formula & symmetry & theory & result \\
\hline
IrNi₅Co₂ & Immm & DFT (r2SCAN) & site moments (Co) 2.02 μB; site moments (Ir) 0.58 μB \\
Ir₆MnMo & P4/mmm & DFT (r2SCAN) & site moments (Mo) 0.18 μB; site moments (Mn) 3.70 μB \\
CeKBr₄ & C2/m & r2SCAN+rVV10 & site moments (Ce) 1.01 μB \\
RhCrAs₂ & Pmn2₁ & DFT (r2SCAN) & site moments (Cr) 2.71 μB; site moments (Rh) -0.05 μB \\